Calculated properties

1. CaNi₅ (P6/mmm): r2SCAN spectral extent of optical hyperbolicity 0.00 eV, average interband dielectric loss factor ε″ over the 800–2500 nm band 36
2. CaNiCu (Cm): r2SCAN spectral extent of optical hyperbolicity 0.00 eV, average interband dielectric loss factor ε″ over the 800–2500 nm band 30
3. neodymium disulfide (P4/nmm): r2SCAN spectral extent of optical hyperbolicity 1.82 eV, average interband dielectric loss factor ε″ over the 800–2500 nm band 0.93
4. alpha-ThSi2-type lanthanum digermanide (I4₁/amd): r2SCAN spectral extent of optical hyperbolicity 0.00 eV, average interband dielectric loss factor ε″ over the 800–2500 nm band 42
5. TmFe2Ge2 (I4/mmm): r2SCAN spectral extent of optical hyperbolicity 0.00 eV, average interband dielectric loss factor ε″ over the 800–2500 nm band 26
6. IrPt₂Zn₄ (Cmmm): r2SCAN spectral extent of optical hyperbolicity 0.00 eV, average interband dielectric loss factor ε″ over the 800–2500 nm band 40
7. SrRhIrGa₂ (I4̄m2): r2SCAN spectral extent of optical hyperbolicity 0.00 eV, average interband dielectric loss factor ε″ over the 800–2500 nm band 34
8. BaRhGe (P4/nmm): r²SCAN+rVV10 spectral extent of optical hyperbolicity 0.00 eV, average interband dielectric loss factor ε″ over the 800–2500 nm band 21
9. YNi₃Ga₂ (P6̄2m): r2SCAN spectral extent of optical hyperbolicity 0.00 eV, average interband dielectric loss factor ε″ over the 800–2500 nm band 42
10. HfZr2TiO (P4/mmm): r2SCAN spectral extent of optical hyperbolicity 0.00 eV, average interband dielectric loss factor ε″ over the 800–2500 nm band 30
11. Y₂IrPtC (P4/mmm): r2SCAN spectral extent of optical hyperbolicity 0.00 eV, average interband dielectric loss factor ε″ over the 800–2500 nm band 15
12. Hf3Mn2In3 (P-62m): r2SCAN spectral extent of optical hyperbolicity 0.00 eV, average interband dielectric loss factor ε″ over the 800–2500 nm band 39